ZrTe3O8 in Ia-3, on the r2SCAN+rVV10 structure by DFT (r2SCAN) (remark: of the electrons alone, at long wavelengths) => refractive index 2.12, birefringence 0.000